First-principles data

Formula & Case & Method & Remark & Result \\
\hline
amorphous Al₂O₃ with 7.2×10¹⁴ OH/cm² & reaction O-[C3H9Si]* + MoCl5 → O-MoCl4* + [C3H9Si]Cl at a full inhibitor layer of (dimethylamino)trimethylsilane (bound by SiMe3(NMe2) + H* → SiC3H9* + C2H7N; 2.7 per nm²), less one molecule per cell,, cell footprint 1.11 nm², gas pressure set to 10 Pa & transition-state theory on rev-vdW-DF2//r2SCAN+rVV10 & not checked against measurements; one patch of a glass that a learned potential made; the slab has a lower form; with estimated vibrations & log10 of the rate constant from the adsorbed state in s⁻¹ at 400 °C 1.6 \\
amorphous TiO2 with 4.1 OH per nm² & reaction [C6H6N]* + Ru(tmm)(CO)3 → [C6H6N]Ru(tmm)(CO)2* + CO (Ru(tmm)(CO)3 = tricarbonyl(trimethylenemethane)ruthenium) at a full inhibitor layer of aniline (bound by aniline + OH* → C6H6N* + H2O; 2.7 per nm²), less one molecule per cell,, 1.46 nm² cell, gas at 10 Pa & transition-state theory on HSE06-D3(BJ)//r2SCAN+rVV10 & not checked against measurements; from a constrained structure, not a true saddle; one patch of a glass that a learned potential made; with estimated vibrations & log10 of the rate constant from the adsorbed state in s⁻¹ at 250 °C -7.1 \\
Ru (0001), bare & reaction Ru(chd)(CO)3 → C9H7O3Ru* + H* (by C-H scission; Ru(chd)(CO)3 = tricarbonyl(1,3-cyclohexadiene)ruthenium) at a full inhibitor layer of ethanol (bound by EtOH → C2H5O* + ½ H2; 5.7 per nm²), cell footprint 1.57 nm², gas pressure set to 10 Pa & transition-state theory on optB88-vdW//r2SCAN+rVV10 & not checked against measurements; an unconfirmed saddle; the inhibitors move aside, over an unknown barrier; with estimated vibrations & log10 of the rate constant from the adsorbed state in s⁻¹ at 250 °C -5.9 \\
a-Si₃N₄ with 4.3 NH₂/nm² and 4.3 NH/nm² & reaction [C5HF6O2]* + Ru(tmm)(CO)3 → [C5HF6O2]Ru(tmm)(CO)2* + CO (Ru(tmm)(CO)3 = tricarbonyl(trimethylenemethane)ruthenium) at a full inhibitor layer of hexafluoroacetylacetone (enol) (bound by Hhfac + NH2* → C5HO2F6* + NH3; 1.7 per nm²), less one molecule per cell,, cell footprint 1.16 nm², gas pressure set to 10 Pa & transition-state theory on optB88-vdW//r2SCAN+rVV10 & not checked against measurements; its edge-sharing tetrahedra may be unusually reactive; one patch of a glass that a learned potential made; the slab has a lower form; with estimated vibrations & log10 of the rate constant from the adsorbed state in s⁻¹ at 250 °C -4.9 \\
model native oxide of Mo: a-MoO₃, 4.1 OH nm⁻² & reaction MoO2Cl2 → MoO2Cl* + Cl*, cell footprint 1.46 nm², gas pressure set to 10 Pa & transition-state theory on optB88-vdW//r2SCAN+rVV10 & r2SCAN+rVV10 missed its lab check on sticking probabilities; a lower path may exist; from a constrained structure, not a true saddle; one patch of a glass that a learned potential made; with estimated vibrations & log10 of the rate constant from the adsorbed state in s⁻¹ at 250 °C 8.2 \\
methylated amorphous SiO₂ with 2.8 × 10¹⁴ Si-CH₃/cm² and 1.4 × 10¹⁴ OH/cm² (SiOCH model) & reaction [C4H10O3P]* + Ru(tmm)(CO)3 → [C4H10O3P]Ru(tmm)(CO)2* + CO (Ru(tmm)(CO)3 = tricarbonyl(trimethylenemethane)ruthenium) at a full inhibitor layer of butylphosphonic acid (bound by BuPO3H2 + OH* → PC4H10O3* + H2O; 0.7 per nm²), cell footprint 1.45 nm², gas pressure set to 10 Pa & transition-state theory on ωB97M-V//r2SCAN+rVV10 & not checked against measurements; an unconfirmed saddle; one patch of a glass that a learned potential made; the slab may have a lower form; with estimated vibrations & log10 of the rate constant from the adsorbed state in s⁻¹ at 250 °C -5.1 \\
amorphous Si2N2O with 1.7 NH2, 3.4 OH and 3.4 NH per nm² & reaction N-H* + GeH4 → N-GeH3* + H2, 1.18 nm² cell, gas at 10 Pa & transition-state theory on rev-vdW-DF2//r2SCAN+rVV10 & this method missed its lab check on sticking probabilities; its edge-sharing tetrahedra may be unusually reactive; one patch of a glass that a learned potential made; the slab has a lower form; with estimated vibrations & log10 of the rate constant from the adsorbed state in s⁻¹ at 250 °C -5.2 \\
bare TiN(100) & reaction SiMe3(NHSiMe3) → C6H18NSi2* + H* (by C-H scission, with the H going to the surface's N; SiMe3(NHSiMe3) = hexamethyldisilazane), 1.16 nm² cell, gas at 10 Pa & transition-state theory on optB88-vdW//r2SCAN+rVV10 & r2SCAN+rVV10 missed its lab check on sticking probabilities; with estimated vibrations & log10 of the rate constant from the adsorbed state in s⁻¹ at 250 °C 1.0 \\